At the DFT (PBEsol) level, Pd incorporated on the Al sublattice (site 3 of 3) in RuAl6 (space group Cmcm) (on 1 of 24 sublattice sites) shows a ΔE_sub of -0.96 eV. According to DFT (r2SCAN), Pb incorporated on the Mg sublattice in MgLaNi2As2 (space group C2/m) (on 1 of 4 sublattice sites) has a ΔE_sub of 2.52 eV. At the DFT (PBEsol) level, Au incorporated on the Ir sublattice in HfIrAl2 (space group Cmcm) (on 1 of 8 sublattice sites) shows a ΔE_sub of 0.58 eV. At the DFT (PBEsol) level, Ga incorporated on the Nb sublattice in Nb2O5 (space group P-1) (on 1 of 8 sublattice sites) (remark: doubtful: it relaxed to a cell whose proportions differ from the given one's by over 8%) shows a ΔE_sub of 7.11 eV. According to DFT (r2SCAN), Au incorporated on the Si sublattice in chalcopyrite MgSiAs2 (on 1 of 8 sublattice sites) has a ΔE_sub of 2.51 eV. According to PBEsol+D3(BJ), Rb substituting for Cs (site 2 of 2) in Cs3As2Cl9 (space group P-3m1) (1 in 6) (remark: doubtful: it includes the strain energy of another functional's geometry) has a ΔE_sub of 0.23 eV. At the DFT (PBEsol) level, Pt incorporated on the Pd sublattice in Fe2RhPd (space group P4/mmm) (on 1 of 8 sublattice sites) shows a ΔE_sub of -0.42 eV. According to MACE-MPA-0 (machine-learned potential), Sn incorporated on the Bi sublattice in TlCu2BiCl6 (space group R-3) (on 1 of 4 sublattice sites) has a ΔE_sub of 0.02 eV. At the DFT (PBEsol) level, Te incorporated on the Ir sublattice in Sr4IrO6 (space group R-3c) (on 1 of 4 sublattice sites) shows a ΔE_sub of -0.80 eV. According to DFT (r2SCAN), Fe incorporated on the Ir sublattice (next to 10 Ir and 2 Mn) in MnIr8 (space group I4/mmm) (on 1 of 24 sublattice sites) (remark: doubtful) has a ΔE_sub of 0.00 eV. At the DFT (LDA) level, Zr incorporated on the Ga sublattice (4-fold site) in monoclinic Ga2O3 (on 1 of 12 sublattice sites) (remark: doubtful: it includes the strain energy of another functional's geometry) shows a ΔE_sub of -2.32 eV. At the DFT (PBEsol) level, K incorporated on the Rb sublattice (8-fold site) in Rb3MgH5 (space group I4/mcm) (on 1 of 12 sublattice sites) shows a ΔE_sub of -0.01 eV. At the revTPSS level, Te incorporated on the Bi sublattice (site 1 of 2) in NaScBi2O6 (space group R3) (on 1 of 8 sublattice sites) (remark: doubtful: it includes the strain energy of another functional's geometry) shows a ΔE_sub of -0.62 eV. According to DFT (LDA), Sb incorporated on the Se sublattice in chalcopyrite AgAlSe2 (on 1 of 16 sublattice sites) (remark: doubtful: it includes the strain energy of another functional's geometry) has a ΔE_sub of 2.13 eV. According to PET-OMat-S (machine-learned potential), Mn incorporated on the Ni sublattice in HfZrNi2Ge4 (space group P4mm) (on 1 of 8 sublattice sites) has a ΔE_sub of 0.56 eV. At the MACE-MPA-0 (machine-learned potential) level, Mn incorporated on the Si sublattice in Fe5B2Si (space group I4/mcm) (on 1 of 4 sublattice sites) shows a ΔE_sub of 1.84 eV. According to MACE-MPA-0 (machine-learned potential), Ba incorporated on the La sublattice (14-fold site) in La5AgPb3 (space group P63/mcm) (on 1 of 20 sublattice sites) has a ΔE_sub of 0.42 eV. At the optB88-vdW level, In incorporated on the Al sublattice in Y2Co3AlGe4 (space group P-4m2) (on 1 of 4 sublattice sites) (remark: doubtful: it includes the strain energy of another functional's geometry) shows a ΔE_sub of 0.98 eV. At the MS-PBEl level, Bi substituting for Ge (site 7 of 7) in SnSi6Ge7 (space group Cm) (1 in 21) (remark: doubtful: it includes the strain energy of another functional's geometry) shows a ΔE_sub of 1.81 eV. At the DFT (PBEsol) level, Bi incorporated on the S sublattice in SrCuSF (space group P4/nmm) (on 1 of 8 sublattice sites) shows a ΔE_sub of 3.09 eV. According to hybrid DFT (HSE06), Mn incorporated on the Ru sublattice in RuIr3 (space group P63/mmc) (on 1 of 6 sublattice sites) (remark: doubtful: it includes the strain energy of another functional's geometry) has a ΔE_sub of -1.21 eV. At the N12 level, Sn incorporated on the Al sublattice in AuAl (space group P-6m2) (on 1 of 12 sublattice sites) (remark: doubtful) shows a ΔE_sub of 0.56 eV. At the DFT (r2SCAN) level, F incorporated on the O sublattice (2-fold site) in Ba5Cr5O14 (space group P-3m1) (on 1 of 14 sublattice sites) (remark: not the ground state) shows a ΔE_sub of -0.88 eV. At the DFT (r2SCAN) level, P incorporated on the S sublattice (site 1 of 3) in WSn3S5Se3 (space group Cm) (on 1 of 10 sublattice sites) shows a ΔE_sub of 1.51 eV.